DFT results

- bare Al(111) slab, surface Al atom (bonded to 6 Al, and to 2 O of the adsorbate; 0.2 Å above the adsorbate-free surface's top heavy atom) beside reacted RuO4 (split into O3Ru (on Al) and O (on Al)), 0.91 nm⁻² coverage: r2SCAN+rVV10 (remark: other products may be lower) shortest Al–Al bond 2.73 Å, longest Al-Al bond distance 2.94 Å, minimum Al–O bond distance to the adsorbed species 1.82 Å, longest Al–O bond length to the adsorbate 1.83 Å